Calculations on Zr₂ZnB₂ (P6₃/mmc) with r2SCAN yield a bulk modulus of 140 GPa.

With PBE, we obtain for CoS$_2$ (Pa-3) a net moment of 0.33 μB/atom. Measurements on it find a saturation moment per atom of 0.3 μB (pyrite).